Computed values

SevenNet-0 (machine-learned potential) run on ZnSiSb2 (space group P4/mmm) (remark: doubtful: it relaxed to a cell whose proportions differ from the given one's by over 8%) finished: average volume per atom = 21.7 Å3/atom
GGA-PBE run on Rb5MnSi2 (space group P63/mmc) finished: average volume per atom = 43.6 Å3/atom
GGA-PBE run on ordered GaP0.5Sb0.5 (space group P-4m2) finished: average volume per atom = 25.2 Å3/atom
GGA-PBE run on PbSiCSe (space group R3m), under an applied pressure of 2 GPa finished: average volume per atom = 23.1 Å3/atom